Simulation summary

formula & space group & theory & result \\
\hline
rhombohedral Ba3Te2 & R-3m, No. 166 & r2SCAN+rVV10 & mean Bader charge (Ba) 1.05 e; mean Bader charge (Te) -1.46 e \\
tetragonal CaLa2Ag3 & P4/mmm, No. 123 & r²SCAN & quadrupole coupling size (La) 19.0 MHz; highest NQR line (La) 4.07 MHz \\
Cs2AgF4 & I4/mmm & r²SCAN & absorption of a small sphere in water (400 to 700 nm) 1.0 μm²/μm³; absorption of a small sphere in water (700 to 1350 nm) 16 μm²/μm³ \\
La7Bi2SbN2 & I4/mmm & r2SCAN+rVV10 & electrons per atom (filled shells, Bi 6p) 3.8; band centre from the Fermi level (filled shells, Bi 6p) -2.54 eV; electrons per atom (filled shells, Sb 5s) 1.5; band centre from the Fermi level (filled shells, Sb 5s) -9.63 eV; electrons per atom (filled shells, Sb 5p) 3.5; band centre from the Fermi level (filled shells, Sb 5p) -3.00 eV \\
orthorhombic SrTbAuTe3 & Cmcm, No. 63 & r2SCAN+rVV10 & mean Bader basin volume (Sr) 20.4 Å³; mean Bader basin volume (Tb) 17.8 Å³; mean Bader basin volume (Au) 25.7 Å³; mean Bader basin volume (Te) 39.0 Å³ \\
orthorhombic Y5ZrRu6 & Immm, No. 71 & r²SCAN & wavelength (dip in reflectance) 440 nm; reflectance (dip in reflectance) 36 % \\
SrCa2CuF8 & P-1 & r²SCAN & electron density of states mass 14 m_e; effective density of conduction states at 300 K 1.3e+21 per cm³; distance to the next conduction band of its spin 3.47 eV; distance to the conduction bottom of the other spin 3.39 eV; hole mass 16 m_e; hole density of states mass 9.0 m_e \\
tetragonal K2HgGeO4 & I-4, No. 82 & HSE & computed least direct gap 3.02 eV; computed band gap with spin-orbit coupling 2.90 eV; computed least direct gap with spin-orbit coupling 2.99 eV \\
tetragonal TaCrPt6 & P4/mmm, No. 123 & r²SCAN & mean Bader charge (Ta) 1.88 e; mean Bader charge (Cr) 1.11 e; mean Bader charge (Pt) -0.50 e \\
trigonal SrScOsO6 & P312, No. 149 & r²SCAN & sizes of spin moments (with spin-orbit coupling, Os) 0.39 μB; net spin moment (with spin-orbit coupling) 0.92 μB per formula unit \\
hexagonal TiRhIr & P6_3/mmc, No. 194 & r²SCAN & formation energy -0.78 eV/atom \\
tetragonal Cs2ThBr5Cl & I4mm, No. 107 & r2SCAN+rVV10 & volume 37.4 Å³/atom \\
orthorhombic Zr6Ru5Ir & Immm, No. 71 & r²SCAN & volume 17.4 Å³/atom \\
triclinic CoMnV4O12 & P1, No. 1 & HSE & computed least direct gap 2.80 eV \\
Ti4InAlC2 & P-6m2 & r²SCAN & interband ε2 (3 eV) 14; interband ε2 (5 eV) 11 \\
monoclinic SbO2F & C2/c, No. 15 & r²SCAN & hole mass (along b) 6.1 m_e; hole mass (at 3° from c) 8.2 m_e; hole mass (at 3° from the normal to the bc plane) 9.5 m_e \\